r2SCAN with HSE06 band edges predicts that a film of NbB2 on Si(111) (remark: this method failed its lab check) has an electron injection barrier of 0.62 eV and a hole injection barrier of 0.50 eV. r2SCAN+rVV10 predicts that Ru(0001) on In2O3(01−12) (corundum structure) (remark: this method failed a lab check: a work of adhesion's change between two substrates) has a work of separation (WoS) of 2.29 J/m², an adhesion work (no more than twice the surface energy of the metal) of 2.29 J/m² and a θc of 107 °.